DFT results

IrPd3 (P-3m1), (10-10) surface, 4.7 Å film
functional: DFT-PBEsol
work function: 5.41 eV

V2CrFe (P4/mmm), (110) surface, 8.1 Å film
functional: DFT-PBE
remark: doubtful
work function: 4.71 eV

Hf4SeS7, sheet
functional: DFT (LDA)
electron affinity: 5.41 eV

TiPtS3Te, sheet
functional: WC
remark: doubtful: it includes the strain energy of another functional's geometry
formation energy: -0.75 eV per atom

(001) Nb4AlTe8 surface (No. 216), t_film = 5.6 Å
functional: DFT-PBE
surface energy: 0.27 J/m²

WTi3O8 (No. 65)
functional: PBEsol+U
remark: doubtful
density of states within about 0.4 eV of the Fermi level: 0.300 states/eV per atom
spin polarisation near the Fermi level: 41.03 %

ZnCdSe2O6 (No. 14)
functional: DFT-r2SCAN
remark: doubtful: it includes the strain energy of another functional's geometry
energy of mixing from CdSeO3 and ZnSeO3 in the Pnma structure: 1.408 meV/atom

(010) aluminum niobate surface (No. 30), t_film = 9.2 Å
functional: DFT-r2SCAN
electron affinity: 4.36 eV

rock-salt CsF (Fm-3m), Rb substituting for Cs, 1 in 16
functional: DFT-r2SCAN
substitution energy: 0.03 eV

K2GeAs2 (Ibam), neutral Ge vacancy, 30-atom cell, from the pure elements
functional: DFT-PBE
formation energy: 3.16 eV

(100) ZrHfSe4 surface (No. 119), t_film = 10.5 Å
functional: DFT-PBE
remark: doubtful: it includes the strain energy of another functional's geometry
surface energy: 0.16 J/m²

ScGe2SbTe5 (P3m1), neutral Sc-on-Ge antisite (site 2 of 2), 36-atom cell, from the pure elements
functional: MACE-MPA-0 (machine-learned potential)
remark: doubtful: it includes the strain energy of another functional's geometry
formation energy: -1.96 eV